Crystal; Theory; Separation between the metal and substrate slabs [Å]
Cu(001) in contact with β-NaFeO2-structured MgSiN2(100); r²SCAN+rVV10; 1.88
TiAl(101) in contact with HfO2(101) (tetragonal zirconia type); r²SCAN+rVV10; 1.17
NiAl(110) on HfO2(210) (polar orthorhombic hafnia structure); r²SCAN+rVV10; 1.86
Ag(111) in contact with Si-terminated X1 oxyorthosilicate-structured La2SiO5(010); r²SCAN+rVV10; 2.09
Ni(001) in contact with ilmenite-structured MgTiO3(10−14); r²SCAN+rVV10; 1.39
CuZn(110) in contact with Sr-terminated orthorhombic perovskite-structured SrHfO3(101); r²SCAN+rVV10; 2.57
Ca(111) in contact with Al2O3(100) (β-gallia type); r²SCAN+rVV10; 2.46
CoAl(110) in contact with ZrO2(110) (polar orthorhombic hafnia type); r²SCAN+rVV10; 1.75
Al(001) in contact with FeSi-structured CoSi(110); r²SCAN+rVV10; 1.28
Ag(001) on Li2SiO3(100) (lithium metasilicate structure); r²SCAN+rVV10; 2.52
Au(111) in contact with fluorite-structured CeO2(110); r²SCAN+rVV10; 2.55
V(110) in contact with Li-terminated γ-LiAlO2-structured LiAlO2(101); r²SCAN+rVV10; 1.60
Ni(111) in contact with scheelite-structured LiYF4(101); r²SCAN+rVV10; 2.10
Ni(001) in contact with rutile-structured ZnF2(100); r²SCAN+rVV10; 1.48
Al3Sc(111) in contact with orthorhombic perovskite-structured LaInO3(100); r²SCAN+rVV10; 0.87
Ir(111) in contact with β-NaFeO2-structured MgSiN2(100); r²SCAN+rVV10; 2.12